According to r2SCAN+rVV10, an O atom (bonded to N) of intact adsorbed NO on bare RuAl (110) substrate (coverage = 1.00/nm2) (remark: at best metastable, as a reacted form is lower) has an oxygen–nitrogen bond length of 1.16 Å and a Δz above the uppermost heavy atom of the adsorbate-free surface of 3.2 Å. According to r2SCAN+rVV10, an O atom (bonded to N, and to Si of the surface) of intact adsorbed Co(CO)3(NO) on bare Si(100) p(2×2) surface with tilted dimers (coverage = 0.85/nm2) has an oxygen–nitrogen bond length of 1.46 Å, an interatomic distance of the O-Si bond (adsorbate to substrate) of 1.72 Å and a Δz above the uppermost heavy atom of the adsorbate-free surface of 1.1 Å. At the r2SCAN+rVV10 level, an O atom (bonded to N, and to Al of the surface) of intact adsorbed Co(CO)3(NO) on bare NiAl (110) substrate (coverage = 1.08/nm2) shows an oxygen–nitrogen bond length of 1.41 Å, an interatomic distance of the O-Al bond (adsorbate to substrate) of 1.81 Å and a Δz above the uppermost heavy atom of the adsorbate-free surface of 1.7 Å. At the r2SCAN+rVV10 level, an O atom (bonded to N, and to Ti of the surface) of intact adsorbed NO on clean C54 TiSi2(001) surface (coverage = 0.64/nm2) (remark: the thin slab distorts; the surface is metastable, as it has a lower form; at best metastable, as a reacted form is lower) shows an oxygen–nitrogen bond length of 1.39 Å, an interatomic distance of the O-Ti bond (adsorbate to substrate) of 1.93 Å and a Δz above the uppermost heavy atom of the adsorbate-free surface of 1.9 Å.